Computed values

Task: estimate the LC-ωPBE-D3(BJ)/SMD//B3LYP-D4 with no outer waters result for the reaction [Co(H2O)6]²⁺(aq) + I⁻(aq) ⇌ [CoI(H2O)5]⁺(aq) + H2O (remark: the same calculation in ωB97M-V/SMD missed its lab check; the method's mean absolute error on like measurements is 8.8 log units).
Answer: log10 of the association constant at 25 °C 4.1

Q: What does LC-ωPBE-D3(BJ)/SMD//B3LYP-D4 with no outer waters give for the aqueous equilibrium [GaCl5]²⁻ + Cl⁻ ⇌ [GaCl6]³⁻ (remark: the same calculation in ωB97M-V/SMD missed its lab check; the method's mean absolute error on like measurements is 8.8 log units)?
A: The log10 of the association constant at 25 °C is -11.3.

Task: estimate the r²SCAN-D4/SMD//B3LYP-D4 with 12 explicit outer waters result for aqueous complex formation ([Cd(H2O)7]^2+ + C2H8N2 = [Cd(C2H8N2)(H2O)4]^2+ + 3 H2O) (ligand, in any protonation state: ethylenediamine) (remark: the same calculation in ωB97M-V/SMD missed its lab check; the method's mean absolute error on like measurements is 1.9 log units; a structure keeps a stray imaginary mode).
Answer: log10 of the association constant at 25 °C 7.9

Q: What does r²SCAN-D4/SMD//B3LYP-D4 with no outer waters give for [Ga(H2O)6]^3+ + HS^- <=> [Ga(HS)(H2O)5]^2+ + H2O (aqueous) (ligand, in any protonation state: sulfide) (remark: the same calculation in ωB97M-V/SMD missed its lab check; the method's mean absolute error on like measurements is 8.8 log units)?
A: The log10 of the association constant at 25 °C is 18.1.

Q: What does ωB97M-V/SMD//B3LYP-D4 with no outer waters give for Cu(H2O)4+ + C2H3O2- = Cu(C2H3O2)(H2O) + 3 H2O (in aqueous solution) (ligand, in any protonation state: acetate) (remark: this method missed its lab check; the method's mean absolute error on like measurements is 8.1 log units)?
A: The log10 of the association constant at 25 °C is 7.7 and the ΔG°_rxn(25 °C) is -43.8 kJ mol⁻¹.

Task: estimate the r²SCAN-D4/SMD//B3LYP-D4 with no outer waters result for [Ni(C3H4N2)(H2O)5]²⁺(aq) + C3H4N2(aq) ⇌ [Ni(C3H4N2)2(H2O)4]²⁺(aq) + H2O (ligand, in any protonation state: imidazole) (remark: the same calculation in ωB97M-V/SMD missed its lab check; the method's mean absolute error on like measurements is 8.8 log units).
Answer: log10 of the association constant at 25 °C 3.3

Q: What does LC-ωPBE-D3(BJ)/SMD//B3LYP-D4 with no outer waters give for the aqueous equilibrium [Zn(H2O)6]²⁺ + C4H4O4²⁻ ⇌ [Zn(C4H4O4)(H2O)5] + H2O (ligand, in any protonation state: succinate) (remark: the same calculation in ωB97M-V/SMD missed its lab check; the method's mean absolute error on like measurements is 8.8 log units)?
A: The log10 of the association constant at 25 °C is 10.5.

Q: What does PBE0-D3(BJ)/SMD//B3LYP-D4 with 12 explicit outer waters give for F⁻ coordination to aqueous [RuF3(H2O)3] forming [RuF4(H2O)2]⁻ with loss of H2O (remark: the same calculation in ωB97M-V/SMD missed its lab check; the method's mean absolute error on like measurements is 2.2 log units)?
A: The log10 of the association constant at 25 °C is -1.3.